Calculated properties

intermediate species in Ga–N bond rupture via HF attack on GaCl₂(H₂O)-NH₂ (a molecular model of GaN) in aqueous medium, 3 further explicit waters, etchant at 1 mol/L, a path on which the metal first binds the new group; at this point: with the bond whole and a new group other than water on the metal by ωB97M-V/SMD//B3LYP-D4 -> Ga-N Wiberg bond order (bond to the leaving group) 0.42, Ga-F Wiberg bond order (new bond) 0.47